Simulation summary

formula & symmetry & theory & bare conduction-electron plasma energy Ep [eV] & minimum unscreened plasma energy over polarizations [eV] & lowest bulk plasmon energy [eV] & negative of the ratio of the real to the imaginary part of the permittivity at 633 nm & solar absorptance αs (opaque) [%] & visible light transmittance of a 10 nm film [%] \\
\hline
SnIn2Rh2NiLa3 & Amm2, #38 & r2SCAN meta-GGA & 2.75 & 2.27 & 12.55 & 0.02 & 44 & 23 \\
Zn2Au2Mg2La & R-3m, #166 & r2SCAN meta-GGA & 5.30 & 4.23 & 11.11 & 0.49 & 35 & 37 \\